Computed values

compound & symmetry & case & functional & result \\
\hline
wurtzite cadmium telluride & P6_3mc & silver dopant on a cadmium site (Ag_Cd) & the study of a defect (r2SCAN+rVV10, against HSE06's band edges) & defect formation energy at mid-gap under the most favorable growth conditions 0.27 eV \\
8H-silicon carbide & P6_3mc & boron dopant on a carbon site (B_C) & the study of a defect (r2SCAN, against HSE06's band edges) & defect formation energy at mid-gap under the most favorable growth conditions 1.61 eV \\
zinc-blende gallium(III) nitride & - & interstitial hydrogen (H_i) & the study of a defect (r2SCAN, against HSE06's band edges) & defect formation energy at mid-gap under the most favorable growth conditions 1.77 eV \\
InGa7Sb8 & F-43m & interstitial O & the study of a defect (r2SCAN+rVV10, against HSE06's band edges) & defect formation energy at mid-gap under the most favorable growth conditions 1.73 eV; interstitial E_f at EF = Eg/2 (elemental chemical potential) -1.58 eV \\
ordered Ga0.75Al0.25N & Pm & magnesium dopant on an aluminum site (Mg_Al) & the study of a defect (r2SCAN, against HSE06's band edges, with one trapped carrier's self-interaction removed) & defect formation energy at mid-gap under the most favorable growth conditions 0.75 eV \\
sulphuryl fluoride & P4_12_12 & nitrogen dopant on an oxygen site (N_O) & the study of a defect (r2SCAN+rVV10, against HSE06's band edges) & defect formation energy at mid-gap under the most favorable growth conditions 4.22 eV \\
2H-WS2 & P63/mmc & P on S's site & the study of a defect (r2SCAN+rVV10, against HSE06's band edges) & defect formation energy at mid-gap under the most favorable growth conditions 0.50 eV \\
Bi7Ta3O18 & C2/m & Fe on Bi's site & the study of a defect (r2SCAN, against HSE06's band edges) & defect formation energy at mid-gap under the most favorable growth conditions 0.82 eV \\
sillenite Bi12GeO20 & - & interstitial sodium (Na_i) & the study of a defect (r2SCAN, against HSE06's band edges, with one trapped carrier's self-interaction removed) & defect formation energy at mid-gap under the most favorable growth conditions 1.04 eV; interstitial E_f at EF = Eg/2 (elemental chemical potential) -0.57 eV \\
rock-salt cadmium(II) oxide & - & interstitial lithium (Li_i) & the study of a defect (r2SCAN, against HSE06's band edges) & defect formation energy at mid-gap under the most favorable growth conditions 0.18 eV; interstitial E_f at EF = Eg/2 (elemental chemical potential) -1.54 eV \\
orthorhombic lutetium molybdate & - & cobalt dopant on a lutetium site (Co_Lu) & the study of a defect (r2SCAN, against HSE06's band edges) & defect formation energy at mid-gap under the most favorable growth conditions 1.19 eV \\
monoclinic Cu2GeS3 & Cc & interstitial Br & the study of a defect (r2SCAN, against HSE06's band edges) & defect formation energy at mid-gap under the most favorable growth conditions 4.15 eV; interstitial E_f at EF = Eg/2 (elemental chemical potential) 3.07 eV \\
Ag2ZnIn2S5 & Cm & interstitial aluminum (Al_i) & the study of a defect (r2SCAN, against HSE06's band edges) & defect formation energy at mid-gap under the most favorable growth conditions 2.23 eV \\
ordered Sn0.125Ge0.875Te & R3m & interstitial lithium (Li_i) & the study of a defect (r2SCAN+rVV10, against HSE06's band edges) & defect formation energy at mid-gap under the most favorable growth conditions 1.25 eV; interstitial E_f at EF = Eg/2 (elemental chemical potential) -0.45 eV \\
bismuth niobate & Pnna & interstitial gallium (Ga_i) & the study of a defect (r2SCAN, against HSE06's band edges) & defect formation energy at mid-gap under the most favorable growth conditions 0.10 eV; interstitial E_f at EF = Eg/2 (elemental chemical potential) -1.47 eV \\
cinnabar (mercuric sulfide) & P3_221 & interstitial sodium (Na_i) & the study of a defect (r2SCAN+rVV10, against HSE06's band edges) & defect formation energy at mid-gap under the most favorable growth conditions 0.77 eV; interstitial E_f at EF = Eg/2 (elemental chemical potential) -1.06 eV \\
Mg5Te4Se & P3m1 & Sb on Te's site & the study of a defect (r2SCAN+rVV10, against HSE06's band edges) & defect formation energy at mid-gap under the most favorable growth conditions 1.11 eV \\
NiAs-type MgTe & P63/mmc & Cu on Mg's site & the study of a defect (r2SCAN+rVV10, against HSE06's band edges, with one trapped carrier's self-interaction removed) & defect formation energy at mid-gap under the most favorable growth conditions 0.74 eV \\
Ag3Ge5P6 & I-43m & interstitial sulfur (S_i) & the study of a defect (r2SCAN, against HSE06's band edges) & defect formation energy at mid-gap under the most favorable growth conditions 1.17 eV; interstitial E_f at EF = Eg/2 (elemental chemical potential) 0.59 eV \\
In7Te10 & R32 & interstitial H & the study of a defect (r2SCAN+rVV10, against HSE06's band edges) & defect formation energy at mid-gap under the most favorable growth conditions 1.30 eV \\
MgCdTe2 & P-4m2 & Li on Cd's site & the study of a defect (r2SCAN+rVV10, against HSE06's band edges, with one trapped carrier's self-interaction removed) & defect formation energy at mid-gap under the most favorable growth conditions 0.21 eV \\
chalcopyrite cadmium germanium arsenide & - & interstitial lithium (Li_i) & the study of a defect (r2SCAN, against HSE06's band edges) & defect formation energy at mid-gap under the most favorable growth conditions 0.41 eV; interstitial E_f at EF = Eg/2 (elemental chemical potential) -0.88 eV \\
Sr3Ga2O6 & I4/mmm & interstitial zinc (Zn_i) & the study of a defect (r2SCAN, against HSE06's band edges) & defect formation energy at mid-gap under the most favorable growth conditions 1.12 eV; interstitial E_f at EF = Eg/2 (elemental chemical potential) 1.09 eV \\
beta-CdP2 & P43212 & Mn on P's site & the study of a defect (r2SCAN, against HSE06's band edges) & defect formation energy at mid-gap under the most favorable growth conditions 2.28 eV \\